r²SCAN+rVV10 predicts that AlHSe (P21/c) has a magnetic moment of 0.00 Bohr magnetons per atom. r²SCAN gives SrGdPt₂As₂ (strontium gadolinium platinum arsenide) (P-3m1) a D_calc of 9.79 g/cm^3, an energy relative to the most stable decomposition products of -12 meV/atom, a cohesive energy Ec of 5.09 eV atom⁻¹ and a Fermi-level density of states of 0.22 per eV per atom.